Computed values

dissociative electron attachment to gas-phase GeClBr$_{2}$ yielding Cl⁻ and GeBr$_{2}$; r²SCAN-D4//ωB97X-D3(BJ) (remark: not checked against measurements); thermodynamic threshold energy at 0 K -1.36 eV
amorphous In-Ga-Zn-O (In:Ga:Zn = 4:1:1), O atom (neighbours Ga at 1.90 Å (which has 4 O), In at 2.15 Å (5 O), In at 2.26 Å (5 O), In at 2.30 Å (6 O); 3.95 Å from the defect) at an O vacancy holding one H (charge +1; as H on metal; the missing O was bonded to 2 In, 1 Ga and 1 Zn; nearest metals In at 2.1 Å, Ga at 2.1 Å, In at 2.2 Å, Zn at 2.4 Å and Zn at 3.4 Å); HSE06 ΔSCF on r²SCAN geometries (remark: not checked against measurements; a learned potential made the glass; without the cell's charged background, about 0.2 eV higher per unit of positive charge); core-electron binding energy shift ΔCEBE of O 1s from the O mean in the defect-free film 0.72 eV
trigonal Ni$_{2}$Al$_{3}$ (P$\bar{3}$m1, no. 164), ruthenium in an interstitial position; LAK + defect scattering theory (remark: not checked against measurements); Δρ$_{0}$,avg/c in the dilute limit 12.2 μΩ cm per at.%
gas-phase dissociative ionization e⁻ + ZnCl(NEtMe) → ZnCl + NEtMe⁺ (rearranged) + 2 e⁻; PBE0-D3(BJ)//ωB97X-D3(BJ) (remark: not checked against measurements); thermodynamic threshold energy at 0 K 8.01 eV